Simulation summary

BeCd3Te2Se2 (Cmm2) by DD-r²SCANH → calculated band gap Eg 1.95 eV
m-LaVO4 by HSE06 → heat of formation -3.14 eV/atom
NaCa3RuO6 (R-3c), Ir incorporated on the Ru sublattice (Ir_Ru), sublattice concentration 1/4 by PBEsol (remark: not the ground state; doubtful) → calculated max. energy gap near EF 0.284 eV, calculated HOMO-LUMO gap 0.000 eV
Y2Cu2GeSn (P3m1), (11-20) face, 8.7-Å-thick slab by LDA (remark: doubtful) → work function Φ 3.65 eV